DFT results

Within r2SCAN meta-GGA, Ir2Zn3Sn5 (space group P-3) is found to have a heat of formation of -0.17 eV/atom.

Within r2SCAN meta-GGA, orthorhombic TiSi₂N₄ (space group Pnma, no. 62) is found to have a heat of formation of -1.37 eV/atom.

Within r2SCAN+U, In3WO6 (space group R3) is found to have a heat of formation of -1.82 eV/atom.

tetragonal NaMn₂P₂ (space group I4/mmm, no. 139) was studied in r2SCAN meta-GGA, where its heat of formation equals -0.62 eV/atom.

Ir3Pt2P2 (space group P4/nmm) was studied in r2SCAN+rVV10, where its heat of formation equals -0.40 eV/atom.

monoclinic Tl₄SnS₃ (space group P2₁/c, no. 14) was studied in r2SCAN+rVV10, where its heat of formation equals -0.45 eV/atom.

Within r2SCAN+rVV10, MgSc2TaS6 (space group Imm2) is found to have a heat of formation of -1.75 eV/atom.

triclinic La₃Sc₇Ge₈ (space group P1̄, no. 2) (spin-unpolarized) was studied in r2SCAN meta-GGA, where its heat of formation equals -0.96 eV/atom.

orthorhombic Fe₂Co₃Al (space group Cmmm, no. 65) was studied in r2SCAN meta-GGA, where its heat of formation equals -0.32 eV/atom.

monoclinic BaCo₄Pt₂ (space group C2/m, no. 12) was studied in r2SCAN meta-GGA, where its heat of formation equals -0.27 eV/atom.

KMnF6 (space group R-3) was studied in r2SCAN meta-GGA, where its heat of formation equals -2.52 eV/atom.

rhombohedral LiBe₃ZnAs₃ (space group R3m, no. 160) (spin-unpolarized) was studied in r2SCAN meta-GGA, where its heat of formation equals -0.26 eV/atom.

hexagonal Re₃IrN (space group P6̄m2, no. 187) was studied in r2SCAN meta-GGA, where its heat of formation equals -0.07 eV/atom.

Within r2SCAN meta-GGA, orthorhombic CaNi₄Si (space group Pmma, no. 51) (spin-unpolarized) is found to have a heat of formation of -0.41 eV/atom.

Within HSE06 hybrid DFT, Hg5W18O54 (space group Cm) is found to have a heat of formation of -1.95 eV/atom.

Within r2SCAN meta-GGA, cubic ZrAu₂Al₂ (space group F4̄3m, no. 216) is found to have a heat of formation of -0.55 eV/atom.